Calculated properties

| compound | space group | method | atomic volume [A^3/atom] |
|---|---|---|---|
| GaIn4N6Sc | C2/m | MACE-MPA-0 (machine-learned potential) | 12.3 |